GeSi₆ (R3m), +2% (0001) biaxial strain
functional: Tersoff (force field)
energy relative to the unstrained cell: 10.33 meV/atom
mean in-plane stress, positive in tension: 3.967 GPa

AlGaN₂ (R3̄m), (0001)-plane biaxial strain: +2%, cell clamped out of plane
functional: GGA-PBEsol
energy relative to the unstrained cell: 13.90 meV/atom
mean in-plane stress, positive in tension: 12.16 GPa

MgZnO2 (Cm), -3% biaxial strain in the (001) plane, other dimensions held
functional: GGA-PBEsol
energy relative to the unstrained cell: 22.59 meV/atom
mean in-plane stress, positive in tension: -10.45 GPa

Ni₃CoFe₄ (P4mm), +1.2% (100) biaxial strain
functional: MEAM (force field)
energy relative to the unstrained cell: 3.427 meV/atom
mean in-plane stress, positive in tension: 3.943 GPa

TlSbPBr (R3m), -0.8% (0001) biaxial strain
functional: PET-OMAD-S (machine-learned potential)
energy relative to the unstrained cell: 0.430 meV/atom
mean in-plane stress, positive in tension: -0.315 GPa

Zn₃S₂Te (I4̄m2), -1.5% (001) biaxial strain
functional: SevenNet-0 (machine-learned potential)
energy relative to the unstrained cell: 2.237 meV/atom
mean in-plane stress, positive in tension: -1.042 GPa

PdCo (Cmmm), -2% strain applied along the [001] axis
functional: EAM (force field)
energy relative to the unstrained cell: 1.284 meV/atom
uniaxial stress, positive in tension: -1.482 GPa

Co₄GeSi₃ (R3), +1.5% strain applied along the [0001] axis
functional: MACE-MPA-0 (machine-learned potential)
energy relative to the unstrained cell: 2.346 meV/atom
uniaxial stress, positive in tension: 4.446 GPa

NbTi3O8 (Immm), -0.5% biaxial strain in the (001) plane
functional: PET-OMat-S (machine-learned potential)
energy relative to the unstrained cell: 0.887 meV/atom
mean in-plane stress, positive in tension: -2.665 GPa

NbZrN₂ (P4/mmm), +2.4% (001) biaxial strain
functional: r²SCAN
remark: doubtful
energy relative to the unstrained cell: 23.75 meV/atom

TiNb3Co8 (P-4m2), -1% biaxial strain in the (001) plane
functional: MACE-MPA-0 (machine-learned potential)
energy relative to the unstrained cell: 2.078 meV/atom
mean in-plane stress, positive in tension: -2.657 GPa

AgO₄I (I4̄2m), -1% (001) biaxial strain
functional: vdW-DF-C09
energy relative to the unstrained cell: 0.882 meV/atom
mean in-plane stress, positive in tension: -0.947 GPa

Co₂GeSi (P2₁), +0.5% (001) biaxial strain
functional: SevenNet-0 (machine-learned potential)
energy relative to the unstrained cell: 0.423 meV/atom
mean in-plane stress, positive in tension: 1.150 GPa

Cr3CoS4Br4, sheet, +2.4% uniaxial strain along a shortest lattice vector
functional: PET-OMat-S (machine-learned potential)
energy relative to the unstrained cell: 4.353 meV/atom
uniaxial stress, positive in tension: 2.042 N/m

Ga₃InN₄ (P6₃mc), applied [11̄00]–[0001] shear of +1.12%
functional: GFN1-xTB (tight binding)
energy relative to the unstrained cell: 0.190 meV/atom
shear stress: 0.394 GPa

AlGaNP (Cm), +1.6% (001) biaxial strain
functional: GGA-PBEsol
energy relative to the unstrained cell: 4.554 meV/atom
mean in-plane stress, positive in tension: 3.060 GPa

GaInSeTe (P6̄m2), +2.4% strain applied along the [112̄0] axis
functional: PBE+D3(BJ)
energy relative to the unstrained cell: 2.709 meV/atom
uniaxial stress, positive in tension: 1.272 GPa

hexagonal-diamond Ge (P6₃/mmc), applied [112̄0]–[0001] shear of +3.6%
functional: r²SCAN
energy relative to the unstrained cell: 4.315 meV/atom
shear stress: 1.575 GPa

Sn3GeO8 (C2/m), +2% biaxial strain in the (001) plane
functional: rigid-ion Morse (force field)
energy relative to the unstrained cell: 9.822 meV/atom
mean in-plane stress, positive in tension: 6.804 GPa

Si₂GeSn (Pmm2), (001)-plane biaxial strain: +3%, cell clamped out of plane
functional: DFT-LDA
energy relative to the unstrained cell: 20.48 meV/atom
mean in-plane stress, positive in tension: 4.475 GPa

Sn2Ge5Si (I-42m), +2% biaxial strain in the (001) plane
functional: PET-OMAD-S (machine-learned potential)
energy relative to the unstrained cell: 5.222 meV/atom
mean in-plane stress, positive in tension: 1.645 GPa

spinel Y₂CdSe₄, applied [110]–[001] shear of +1.5%
functional: CHGNet 0.3.0 (machine-learned potential)
energy relative to the unstrained cell: 0.177 meV/atom
shear stress: 0.124 GPa

AlGa₃O₆ (Cm), -3% (001) biaxial strain
functional: DFT-LDA
energy relative to the unstrained cell: 16.87 meV/atom
mean in-plane stress, positive in tension: -8.539 GPa

WTa₃ZrC₅ (Cm), +0.75% (010) biaxial strain
functional: MACE-MPA-0 (machine-learned potential)
energy relative to the unstrained cell: 2.649 meV/atom
mean in-plane stress, positive in tension: 4.943 GPa